First-principles data

Calculations on an oxygen vacancy in an W(110)/m-HfO₂(010)/W(110) electrode stack (in monoclinic HfO₂, 6.3 Å from the outermost electrode layer at interface 1, site with 3 Hf nearest neighbours, areal density 9.4×10¹³ cm⁻²) with HSE06 (remark: one site in one model; not checked against measurements) yield an E_form (E_F = electrode Fermi level, μ referenced to molecular O₂) of 6.36 eV, an energy change on transferring O from this site to an interstitial site within the gate metal (negative if favorable) of 7.02 eV and a ΔE_seg of O from this site to the nearer interface (negative = favourable) of 1.57 eV.